Formula; System; Functional; Remark; Initial-state ΔBE(O 1s) vs. the O mean in the defect-free film [eV]; Change in the atom's initial-state O 1s binding energy on introducing the defect [eV]
amorphous multicomponent oxide with In, Ga and Zn cations in a mole ratio of 5:1:3; "O atom (bonded to 2 In and 2 Zn; 3.48 Å from the defect) at interstitial H (charge -1; as a hydroxyl; nearest metals In at 2.4 Å, In at 2.6 Å, In at 2.6 Å, Ga at 2.7 Å and In at 3.0 Å)"; r2SCAN; "not checked against measurements; a learned potential made the glass; the structure isn't a minimum in HSE06; it may ionize in a larger cell; metals trap two of the electrons, and in HSE06 such forms are almost never as stable as charge +1; without the cell's charged background, about 0.2 eV higher per unit of positive charge; with the core hole its sign may differ"; 0.10; -0.15
a-InGaZnO4 obtained at a quenching rate of 270 K ps⁻¹; "O atom (bonded to 2 Ga and 1 Zn; 3.58 Å from the defect) at interstitial H (charge +1; as a hydroxyl; nearest metals Ga at 2.4 Å, Zn at 2.6 Å, Ga at 2.6 Å, In at 2.7 Å and In at 2.7 Å)"; r2SCAN; "not checked against measurements; a learned potential made the glass; without the cell's charged background, about 0.2 eV higher per unit of positive charge; with the core hole its sign may differ"; -0.06; 0.17
amorphous multicomponent oxide with In, Ga and Zn cations in a mole ratio of 4:2:3; "O atom (bonded to 1 In and 2 Zn; 3.53 Å from the defect) at interstitial H (charge +1; as a hydroxyl; nearest metals In at 2.6 Å, In at 2.6 Å, In at 2.7 Å, Ga at 2.8 Å and In at 3.0 Å)"; r2SCAN; "not checked against measurements; a learned potential made the glass; without the cell's charged background, about 0.2 eV higher per unit of positive charge; with the core hole its sign may differ"; 0.00; 0.19
amorphous In-Zn-O with In:Zn = 1:1; "O atom (bonded to 1 In and 3 Zn; 3.24 Å from the defect) at an O vacancy (charge 0; the missing O was bonded to 1 In and 3 Zn; nearest metals In at 1.7 Å, Zn at 1.7 Å, Zn at 1.7 Å, Zn at 2.6 Å and Zn at 3.3 Å)"; r2SCAN; "not checked against measurements; a learned potential made the glass; with the core hole its sign may differ"; -0.11; -0.16
amorphous multicomponent oxide with In, Ga and Zn cations in a mole ratio of 1:3:6; "O atom (bonded to 1 Ga and 3 Zn; 3.11 Å from the defect) at an O vacancy holding one H (charge -1; as H on metal; the missing O was bonded to 2 Ga and 2 Zn; nearest metals Ga at 1.3 Å, Zn at 1.8 Å, Zn at 2.0 Å, Zn at 3.1 Å and Ga at 3.6 Å)"; r2SCAN; "not checked against measurements; a learned potential made the glass; metals trap two of the electrons, and in HSE06 such forms are almost never as stable as charge +1; includes a lasting rearrangement of the glass; without the cell's charged background, about 0.2 eV higher per unit of positive charge; with the core hole its sign may differ"; 0.23; 0.24
amorphous In-Ga-O with In:Ga = 2:1; "O atom (bonded to 2 In and 1 Ga; 3.06 Å from the defect) at interstitial H (charge -1; as H on metal; nearest metals In at 1.9 Å, In at 2.0 Å, In at 2.4 Å, Ga at 2.7 Å and Ga at 3.2 Å)"; r2SCAN; "not checked against measurements; a learned potential made the glass; usually not the lowest form at this charge; without the cell's charged background, about 0.2 eV higher per unit of positive charge; with the core hole its sign may differ"; -0.10; 0.29
amorphous multicomponent oxide with In, Ga and Zn cations in a mole ratio of 1:1:2; "O atom (bonded to 1 In, 1 Ga and 2 Zn; 3.36 Å from the defect) at an O vacancy (charge +2; the missing O was bonded to 1 Ga and 2 Zn; nearest metals Zn at 2.4 Å, Zn at 2.5 Å, Ga at 3.0 Å, Zn at 3.6 Å and Zn at 3.6 Å)"; r2SCAN; "not checked against measurements; a learned potential made the glass; without the cell's charged background, about 0.2 eV higher per unit of positive charge; with the core hole its sign may differ"; 0.12; 0.17
amorphous Ga-Zn oxide (Ga:Zn = 1:5); "O atom (bonded to 1 Ga and 3 Zn; 2.80 Å from the defect) at an O vacancy holding two H (charge 0; as two H on metals; the missing O was bonded to 4 Zn; nearest metals Zn at 1.7 Å, Zn at 1.8 Å, Zn at 2.8 Å, Zn at 2.9 Å and Zn at 3.7 Å)"; r2SCAN; "not checked against measurements; a learned potential made the glass; with the core hole its sign may differ"; 0.80; 0.26
amorphous In-Ga-Zn oxide (In:Ga:Zn = 2:1:1); "O atom (bonded to 3 In and 1 Ga; 3.65 Å from the defect) at an O vacancy holding one H (charge +1; as H on metal; the missing O was bonded to 2 In and 1 Ga; nearest metals In at 2.1 Å, In at 2.1 Å, Ga at 2.8 Å, Zn at 3.7 Å and Ga at 3.9 Å)"; r2SCAN; "not checked against measurements; a learned potential made the glass; includes a lasting rearrangement of the glass; without the cell's charged background, about 0.2 eV higher per unit of positive charge; with the core hole its sign may differ"; -0.21; 0.14
amorphous In-Ga oxide (In:Ga = 3:1); "O atom (bonded to 2 In and 1 Ga; 3.25 Å from the defect) at an O vacancy (charge 0; the missing O was bonded to 1 In and 2 Ga; nearest metals Ga at 1.6 Å, Ga at 1.9 Å, In at 2.0 Å, Ga at 3.2 Å and In at 3.2 Å)"; r2SCAN; "not checked against measurements; a learned potential made the glass; with the core hole its sign may differ"; 0.03; -0.07
amorphous In-Ga-Zn oxide (In:Ga:Zn = 1:1:4); "O atom (bonded to 1 In and 3 Zn; 3.86 Å from the defect) at interstitial H (charge -1; as a hydroxyl; nearest metals Ga at 2.5 Å, In at 2.5 Å, In at 2.6 Å, In at 2.7 Å and Zn at 2.8 Å)"; r2SCAN; "not checked against measurements; a learned potential made the glass; it may ionize in a larger cell; metals trap two of the electrons, and in HSE06 such forms are almost never as stable as charge +1; includes a lasting rearrangement of the glass; without the cell's charged background, about 0.2 eV higher per unit of positive charge; with the core hole its sign may differ"; -0.03; -0.03
amorphous multicomponent oxide with In, Ga and Zn cations in a mole ratio of 5:1:6; "O atom (bonded to 2 In, 1 Ga and 1 Zn; 3.40 Å from the defect) at interstitial H (charge +1; as a hydroxyl; nearest metals Zn at 2.4 Å, Zn at 2.5 Å, In at 2.5 Å, Zn at 2.5 Å and Ga at 2.6 Å)"; r2SCAN; "not checked against measurements; a learned potential made the glass; without the cell's charged background, about 0.2 eV higher per unit of positive charge; with the core hole its sign may differ"; 0.24; 0.05